## TaTiSi4 (F222)
optB88-vdW results
DOS near EF (about ±0.2 eV): 0.264 states/eV per atom

## CoPtSi₂ (P2₁), using the CoNiSi₂ cell parameters
DFT (PBEsol) results
DOS near EF (about ±0.2 eV): 0.344 states/eV per atom

## Mo₂Co (Fm-3m), at 4 GPa
rev-vdW-DF2 results
DOS near EF (about ±0.2 eV): 1.284 states/eV per atom

## NbZrCN (P4/mmm)
DFT (PBEsol) results
DOS near EF (about ±0.2 eV): 0.360 states/eV per atom
average Fermi velocity: 7.846 10⁵ m/s
Voigt–Reuss–Hill shear modulus: 185.4 GPa
Hill-averaged Young's modulus: 458.7 GPa
elastic constant C11: 548.8 GPa
elastic constant C12: 228.1 GPa

## Sr₂HfRuO₆ (C2/m), +1.5% (001) biaxial strain
vdW-DF-cx results
DOS near EF (about ±0.2 eV): 0.291 states/eV per atom
spin polarization near the Fermi level: -94.26 %
largest atomic spin magnetic moment: 1.380 μB

## TiB (Pnma), +4.5% shear strain between [001] and [010]
revTPSS results
DOS near EF (about ±0.2 eV): 0.487 states/eV per atom

## Ni2AsBi (P-6m2), +1.5% biaxial strain in the (0001) plane, other dimensions held
DFT (PBEsol) results
DOS near EF (about ±0.2 eV): 0.655 states/eV per atom
average Fermi velocity: 5.307 10⁵ m/s
ΔE vs. the undeformed cell: 5.701 meV per atom
half-trace of the in-plane stress tensor (compression negative): 3.726 GPa

## W₂HfCN₂ (I4/mmm)
DFT (PBE) results
DOS near EF (about ±0.2 eV): 0.460 states/eV per atom

## Ti₂CuAl (Pmmm)
DFT (PBEsol) results
DOS near EF (about ±0.2 eV): 0.956 states/eV per atom
average Fermi velocity: 3.165 10⁵ m/s

## PtPd₃SiGe₃ (Pm), -1% (001) biaxial strain
MS2 results
DOS near EF (about ±0.2 eV): 0.261 states/eV per atom

## SrTiNi₂Bi₂ (R3m)
DFT (PBE) results
remark: doubtful
DOS near EF (about ±0.2 eV): 0.256 states/eV per atom

## NiAg2Cu4 (I4mm), -1.5% biaxial strain in the (001) plane
vdW-DF-C09 results
DOS near EF (about ±0.2 eV): 0.347 states/eV per atom

## ordered W₀.₅Mo₀.₅N (Pmc2₁), -0.8% (010) biaxial strain
WC results
DOS near EF (about ±0.2 eV): 0.413 states/eV per atom
ΔE vs. the undeformed cell: 2.933 meV per atom
half-trace of the in-plane stress tensor (compression negative): -5.996 GPa

## Ni₃Cu₃Sn₂ (R-3m), at 7.5 GPa
DFT (PBE) results
DOS near EF (about ±0.2 eV): 0.411 states/eV per atom

## ZrNb₂CN₂ (Immm), using the TaNb₂CN₂ cell parameters
DFT-LDA results
DOS near EF (about ±0.2 eV): 0.380 states/eV per atom

## PbPd₃Te₄ (Pmmm)
LAK results
DOS near EF (about ±0.2 eV): 0.297 states/eV per atom